Computed values

Sn₂V in I4/mcm by MS1 => density of electronic states g(E) within roughly 0.2 eV on either side of the Fermi level 0.658 states/eV per atom
GeSi₂Ti₂V in Cmmm, (010) slab, film thickness 6.4 Å by optB88-vdW => density of electronic states g(E) within roughly 0.2 eV on either side of the Fermi level 0.716 states/eV per atom, electron spin polarization in an energy window around EF -6.07 %, maximum atom-resolved spin moment 0.800 μ_B